r2SCAN gives monoclinic Zr$_2$Cu$_2$P$_3$ (space group C2/m) an interband part of Im ε(ω) at a photon energy of 0.5 eV of 50, an interband part of Im ε(ω) at a photon energy of 0.75 eV of 25, an interband part of Im ε(ω) at a photon energy of 1 eV of 25, an interband part of Im ε(ω) at a photon energy of 1.25 eV of 22, an interband part of Im ε(ω) at a photon energy of 1.5 eV of 22 and an interband part of Im ε(ω) at a photon energy of 2 eV of 18.
r2SCAN predicts that Hg3Tl (space group Pm-3m) has an interband part of Im ε(ω) at a photon energy of 3 eV of 11 and an interband part of Im ε(ω) at a photon energy of 5 eV of 3.1.
r2SCAN gives monoclinic Cu$_4$Zn$_5$Ga (space group C2/m) an interband part of Im ε(ω) at a photon energy of 3 eV of 11 and an interband part of Im ε(ω) at a photon energy of 5 eV of 5.2.
r2SCAN gives Ca2CuAu3 (space group Fmmm) an interband part of Im ε(ω) at a photon energy of 3 eV of 9.2 and an interband part of Im ε(ω) at a photon energy of 5 eV of 4.7.
r2SCAN predicts that HfIrCuIn (space group F-43m) has an interband part of Im ε(ω) at a photon energy of 3 eV of 19 and an interband part of Im ε(ω) at a photon energy of 5 eV of 17.
r2SCAN+rVV10 predicts that orthorhombic Y$_5$Sb$_4$Se (space group Immm) has an interband part of Im ε(ω) at a photon energy of 3 eV of 10 and an interband part of Im ε(ω) at a photon energy of 5 eV of 9.7.
r2SCAN predicts that monoclinic BaAu$_4$Al (space group C2/m) has an interband part of Im ε(ω) at a photon energy of 0.5 eV of 63, an interband part of Im ε(ω) at a photon energy of 0.75 eV of 52, an interband part of Im ε(ω) at a photon energy of 1 eV of 38, an interband part of Im ε(ω) at a photon energy of 1.25 eV of 29, an interband part of Im ε(ω) at a photon energy of 1.5 eV of 24 and an interband part of Im ε(ω) at a photon energy of 2 eV of 16.
r2SCAN predicts that orthorhombic VCoB$_2$ (space group Pnma) has an interband part of Im ε(ω) at a photon energy of 0.5 eV of 88, an interband part of Im ε(ω) at a photon energy of 0.75 eV of 71, an interband part of Im ε(ω) at a photon energy of 1 eV of 57, an interband part of Im ε(ω) at a photon energy of 1.25 eV of 39, an interband part of Im ε(ω) at a photon energy of 1.5 eV of 30 and an interband part of Im ε(ω) at a photon energy of 2 eV of 21.
r2SCAN gives trigonal ordered Hf$_{0.25}$Zr$_{0.75}$As$_{0.5}$P$_{0.5}$ (space group P3m1) an interband part of Im ε(ω) at a photon energy of 3 eV of 11 and an interband part of Im ε(ω) at a photon energy of 5 eV of 9.3.
r2SCAN gives tetragonal Y$_2$RuAg$_2$ (space group I4/mmm) an interband part of Im ε(ω) at a photon energy of 3 eV of 10 and an interband part of Im ε(ω) at a photon energy of 5 eV of 6.5.
r2SCAN gives orthorhombic SrSeF (space group Immm) an interband part of Im ε(ω) at a photon energy of 0.5 eV of 0.00, an interband part of Im ε(ω) at a photon energy of 0.75 eV of 0.00, an interband part of Im ε(ω) at a photon energy of 1 eV of 0.00, an interband part of Im ε(ω) at a photon energy of 1.25 eV of 0.00, an interband part of Im ε(ω) at a photon energy of 1.5 eV of 0.00 and an interband part of Im ε(ω) at a photon energy of 2 eV of 1.5.
r2SCAN gives tetragonal LaCoRh$_2$B (space group P4/mmm) an interband part of Im ε(ω) at a photon energy of 3 eV of 13 and an interband part of Im ε(ω) at a photon energy of 5 eV of 11.